Within PBE+D3, a neutral Ga vacancy (next to 1 Ga and 3 Se) in ordered GaTe$_{0.5}$Se$_{0.5}$ [P6$_3$mc] (72-atom supercell, elemental reference states) (remark: doubtful: it includes the strain energy of another functional's geometry) is found to have a formation energy of 2.0 eV.